Calculated properties

1. BaAl₂Se₂Te₂ (space group Cccm), uniaxial strain ε = -1% along [100]: DFT-LDA calculated direct band gap 2.417 eV
2. Al₆P₃SbAs₂ (space group Cm), at the lattice parameters of Ga₆P₃SbAs₂: HSE06 hybrid DFT calculated direct band gap 1.809 eV